DFT-r2SCAN predicts that monoclinic Bi5Ir2O12 (No. 12) has a Wulff shape elongation of 1.12, a flatness of the Wulff polyhedron of 1.82, a relative area of the most exposed facet family in the Wulff construction of 39 %, a weighted surface energy of the Wulff shape of 0.45 J m⁻², an energy of formation for a particle 5 nanometres in size of -1.065 eV atom⁻¹ and a particle sphericity from the Wulff construction of 0.85.